{"compound": "ZrSnS4", "system": "two-dimensional (2D) nanosheet, uniaxial strain of +1.6% in the sheet plane, transverse to the shortest primitive vector", "method": "DFT-PBEsol", "strain energy per atom [meV atom⁻¹]": 1.425, "uniaxial stress (tension positive) [N/m]": 0.874}